Calculations on TaNb2C3 (P-3m1) with r2SCAN meta-GGA yield an a-axis length of 3.167 Å and a lattice parameter c of 7.751 Å.